Calculated properties

Calculations on a •C≡C3 dangling-bond defect centered on a top-layer Si site near the SiO2/4H-SiC{0001} interface (model 4) (1.1 Å deep in 4H-SiC, interface 1, Si-face (0001) 4H-SiC/SiO2) with hybrid DFT (HSE06) (remark: one site in one model; one charge is only metastable; this method failed its lab check) yield a defect level (0/-1) above EV of 4H-SiC of 3.35 eV.